First-principles data

formula  space group  case  theory  remark  result
CoAgPtNiAl4  Pmmm  1 + 1 superlattice  r²SCAN  -  D(E) averaged from about 0.4 eV below to about 0.4 eV above E_F 0.325 states/eV per atom; degree of spin polarisation around E_F -18.88 %; largest on-site spin moment 1.116 Bohr magnetons
Zn₂C  Fm3̄m  -  TM  -  volume 11.3 Å³/atom
TaTeS₃  Ama2  -  PET-MAD-S 1.6 (machine-learned potential)  -  highest phonon frequency at q = 0 for the cell used in the calculation 390.9 1/cm
LiIr2Si  Fm-3m  -  GGA-PBEsol  -  compression modulus 253 GPa
AlGaSe3  Pmm2  1 + 1 superlattice  r2SCAN+D4  -  E_f -0.84 eV atom⁻¹
SiGeS₄  Pc  2:2 superlattice  HSE  -  m_e* 1.02 mₑ
Sr₂Ni₄GaGe  Pmm2  1:1 superlattice  DFT-LDA  -  calculated band gap 0.00 eV
AgInSeS  R3̄m  2:2 superlattice  GGA-PBEsol  -  E_f -0.35 eV atom⁻¹
InSb₂Te₄  -  freestanding sheet, two monolayers stacked with a 180° twist, tellurium above tellurium  optPBE-vdW  doubtful  D(E) averaged from about 0.2 eV below to about 0.2 eV above E_F 0.561 states/eV per atom
MnCoGe  P6₃/mmc  -  GGA-PBEsol  doubtful  E_MAE (easy axis > 0) -0.023 meV atom⁻¹
CsBrCl2  R-3m  -  GGA-PBEsol  -  E_f -1.22 eV atom⁻¹
Sn4S2Se5Te  P3m1  -  r2SCAN+D3(BJ)  -  D(E) averaged from about 0.4 eV below to about 0.4 eV above E_F 0.138 states/eV per atom
cubic antiperovskite Sr₃SiO  Pm3̄m  -  r²SCAN  -  theoretical density 3.992 g/cm3; mean nearest-neighbour (NN) spacing 2.726 Å; cell length a 5.036 Å; average distance between Si and its 12 nearest neighbours 3.561 Å
IrRhSi2  P21/m  1 + 1 superlattice  SG4  -  volume 13.7 Å³/atom
Ga₄P₂AsSb  I4̄  -  HSE  -  volume 22.8 Å³/atom
MnGaB  C2/m  -  PET-OMat-S (machine-learned potential)  -  volume 10.8 Å³/atom